1. Lu2ZrO5 (Cmcm), (110) surface, 7.6 Å film: DFT (r2SCAN) ionization potential 5.80 eV
2. trigonal ordered NiSe0.5S1.5 (#164), 2D sheet, 1 layer: HISS ionization potential 6.08 eV
3. La2NiTiO6 (P21/c), (010) surface, 8.3 Å film: optPBE-vdW ionization potential 5.18 eV
4. monoclinic Ti2Sn3S4Se6 (#8), 2D sheet, 1 layer: HSE06+D3(BJ) (remark: doubtful) ionization potential 6.33 eV